Computed values

Within DFT (PBEsol), the band of the Si-N stretch of NH bonded to Hf and Si (mixed with the Si-N stretch of NH2 bonded to Si; one mode per cell) at the reacting site after the step N-H* + HfCl4 → N-HfCl3* + HCl on NH2/NH-terminated β-Si3N4(10-10) (4.5 NH2 nm⁻², 4.5 NH nm⁻²) (1.3 nm² surface cell) (remark: not checked against measurements; the product may have lower forms; rough, from few k-points) is found to have an infrared intensity (per cell, summed over both in-plane directions) of 37 km/mol. Within DFT (PBEsol), the band of the antisymmetric C-H stretch of CH2 bonded to C and O (the higher in wavenumber of 2 such; one mode per cell) at the reacting site after the step O-HfCl3* + glycol → O-HfCl2(OCH2CH2OH)* + HCl (earlier: HfCl4 binds at O-H and loses Cl as HCl) on OH-terminated α-cristobalite SiO2(101) with 4.9 single Si-OH groups per nm² (1.6 nm² surface cell) (remark: not checked against measurements; another conformer than in r2SCAN+rVV10; the product may have lower forms) is found to have an infrared intensity (per cell, field normal to the surface) of 0.4 km/mol.